According to hybrid DFT (HSE06), monoclinic MnCr$_{3}$O$_{8}$ (Cm) has a hole effective mass (harmonic mean over directions) of 0.640 m₀ and a highest spin moment of any atom of 2.743 Bohr magnetons.
According to r2SCAN+D3(BJ), tetragonal C$_{2}$HgN$_{2}$ (I$\bar{4}$2d) (P = 2 GPa) has a hole effective mass (harmonic mean over directions) of 2.372 m₀.
When PbS (Fm-3m) is measured, the hole mass is 0.1 m_e. According to DFT (r2SCAN), rhombohedral lead sulphide (R3m) has a hole effective mass (harmonic mean over directions) of 0.609 m₀.
According to DFT (r2SCAN), triclinic Bi$_{4}$MgO$_{8}$ (P$\bar{1}$) has a hole effective mass (harmonic mean over directions) of 1.232 m₀ and a median energy of optical transitions of 5.321 eV.